β-Si₃N₄, interstitial C, charge state +4, Cs symmetry by r2SCAN meta-GGA -> average distance between the defect C atom and 3 neighboring N atoms 1.361 angstrom, total spin moment m_spin 0 μ_B